DFT results

compound, space group, case, functional, remark, result
bare monoclinic HfO2(-111), -, "band of the symmetric C-H stretch of CH3 bonded to Si (the lower in wavenumber of 2 such; one mode per cell) at the reacting site after the step SiMe2(NMe2)2 → SiMe2(NMe2)* + NMe2*, 1.3 nm² cell", r2SCAN+rVV10, not checked against measurements; the product may have lower forms, "infrared intensity (per cell, field normal to the surface) 8.3 km/mol"
polar orthorhombic (Pca21) HfO2 with Sn on 6.25% of the cation sites, -, "(001) film at -2% biaxial strain, one quasi-random Hf30Sn2O64 cell, uniform polarization reversal through the tetragonal structure", r2SCAN+rVV10, not checked against measurements, "switching barrier 89.2 meV per formula unit; energy of the reversed state relative to the start, with the dopants left in place 0.5 meV per formula unit; spontaneous polarization (half the charge switched along c) 59.3 μC/cm²"
"AbC BaC-stacked SnSSe on ZrS2, with SnSSe ordered S-Sn-Se from the bottom", -, "atomic planes listed from the bottom, A/B/C for anions, layers strained to share one in-plane unit cell", HSE06-D3(BJ) on r2SCAN+rVV10 geometries, "not checked against measurements; sensitive to the layer spacing, which this method didn't relax", energy relative to AbC AcB stacking 12.17 meV per unit cell
Rh, Fm-3m, "step along [1-10] on the (110) surface, unreconstructed, one layer high, from the vicinal (7 7 -1) surface with terraces 13.2 Å wide", PBEsol, -, "lowering of the step energy by relaxation (per period) 7 meV; number of missing neighbours per period (within 3.20 Å, beyond the terraces') 0.00; step period 2.67 Å; step height 1.33 Å"
4H-SiC, -, "H_i–Mg_Si pair, quasi-cubic Si site, spin moment 1 μB in charge state 0 and 0 μB in charge state -1", DD-r2SCAN, such values missed their lab check, vertical emission energy if radiative (electron capture at charge 0) 2.30 eV; vertical photoionization energy (electron release from charge -1) 3.01 eV; vertical emission energy if radiative (hole capture at charge -1) 0.49 eV; vertical photoionization energy (hole release from charge 0) 1.20 eV
bare Ta(110), -, "surface Ta atom (bonded to 10 Ta, and to 3 C of the adsorbate; 0.1 Å below the adsorbate-free surface's top heavy atom) beside reacted hexafluorobutadiene (split into 4 × F (on Ta) and C4F2 (on Ta)), coverage 0.81 per nm²", r2SCAN ΔSCF on r2SCAN+rVV10 geometries, "its lab check passed, but had no case like this; other products may be lower", "core-level Ta 4f7/2 binding energy (from the Fermi level, calibrated to one measured line) 21.95 eV; core-level Ta 4f7/2 binding-energy shift (relative to the substrate's own line) 0.39 eV; initial-state part of the Ta 4f7/2 shift (relative to the substrate's own line) 0.33 eV; final-state (screening) part of the Ta 4f7/2 shift (relative to the substrate's own line) 0.06 eV"
hydroxylated bixbyite Y2O3(111) (3.1 bridging OH per nm²) with adsorbed AsH3, -, "molecular adsorption, coverage 0.52 nm⁻²", r2SCAN+rVV10, -, net Bader charge on the adsorbate -0.01 e; vacuum level shift on adsorption -0.10 eV
amorphous In-Ga-Zn oxide (In:Ga:Zn = 2:3:1), -, "O atom (bonded to 2 Ga and 1 Zn at 1.87 to 2.00 Å), defect-free, quenched sample 8", HSE06 on r2SCAN geometries, such values missed their lab check; a learned potential made the glass, quadrupole coupling C_Q of ¹⁷O 6.10 MHz
a single Co adatom on Pt(111) under 3% of biaxial compression, -, -, r2SCAN+rVV10, this method missed its lab check on metal adatoms; the program warned about an electronic state, adsorption energy from the free atom (negative if bound) -4.065 eV
h-BN, P63/mmc, "C on B's site next to C on N's site, at the measured lattice, charge -1, spin 1/2, about C2v symmetry, nucleus: N with 1 C at 1.42 Å and 2 B at 1.44 to 1.46 Å, 1.42 Å from the atom with the most spin, mean of 2 alike", DD-PBE0 on HSE06 geometries, -, isotropic ¹⁴N hyperfine coupling a -6.94 MHz; axial ¹⁴N hyperfine coupling b (A∥ = a + 2b) 0.08 MHz; quadrupole coupling eQVzz/h of ¹⁴N 1.80 MHz; net spin on the atom (in its Voronoi cell) 0.009 electrons
V_O–F pair near the orthorhombic Hf0.5Zr0.5O2(100)/amorphous SiO2 heterointerface, -, "3.0 Å from interface 1, on the orthorhombic Hf0.5Zr0.5O2 side", r2SCAN, one site in one model; not checked against measurements, binding energy (positive if bound) relative to a free F atom (charge +1 before and after) 7.11 eV; binding energy (positive if bound) relative to a free F atom (Fermi level at the CBM of orthorhombic Hf0.5Zr0.5O2) 5.71 eV
bond-breaking step that turns adsorbed Hf(NH)I3 into adsorbed Hf(NH)I2 plus iodine adatom on Hf/N-terminated HfN(100), -, -, rev-vdW-DF2, this method missed its lab check, activation barrier from the adsorbed reactant 0.63 eV
scission of surface-bound Mo(CO)6 into surface-bound Mo(CO)5 and CO on Mo(321), -, -, rev-vdW-DF2, -, Mo-C distance in the transition state (breaking bond) 2.39 Å; magnitude of the transition state's imaginary frequency (rigid slab) 112 cm-1; net Bader charge on the adsorbate in the transition state -3.88 e; zero-point correction to the forward barrier -0.01 eV
HfZrO4, Pc, "Y_Hf–W_Hf pair, polar orthorhombic phase, Hf and Zr in alternate (001) planes, charge 0, spin 1/2, about C1 symmetry, nucleus: Zr with 7 O at 2.03 to 2.27 Å, 3.49 Å from the atom with the most spin", r2SCAN on HSE06 geometries, hardly checked against measurements for such a metal; the isotropic part is numerically unsure by about 3 MHz; the isotropic part lacks core polarization; in a test radical the isotropic part was over 25% off the all-electron value, isotropic ⁹¹Zr hyperfine coupling a -7.48 MHz
a single Ir adatom on Ni(111) under 1.5% of biaxial compression, -, -, transition-state theory on RPBE, "not checked against measurements; the prefactor is assumed, and may be tenfold off; only a scale, as the barrier is under 3 kT", rate per path of hopping in the easiest direction (25 °C) 1.7e+12 s⁻¹; rate per path of hopping in the easiest direction (100 °C) 2.7e+12 s⁻¹; rate per path of hopping in the easiest direction (250 °C) 5.1e+12 s⁻¹; rate per path of hopping in the easiest direction (400 °C) 7.8e+12 s⁻¹
α-cristobalite SiO2(101) with 4.9 single silanols per nm², -, "band of the C-C stretch of CH bonded to two C (mixed with the bend of CH bonded to two C; the 3rd highest in wavenumber of 4 such; one mode per cell) at the reacting site after the step O-H* + SiPh(OMe)3 → O-SiPh(OMe)2* + MeOH, 1.6 nm² cell", rev-vdW-DF2, such values missed their lab check in r2SCAN+rVV10; the product may have lower forms, harmonic wavenumber 1294 cm-1